Calculated properties

YBiS2Se (P2/m); LDA (VWN) (remark: doubtful: it includes the strain energy of another functional's geometry); energy of mixing from Bi2S2Se and Y2S2Se in the R-3m structure: 12.57 meV/atom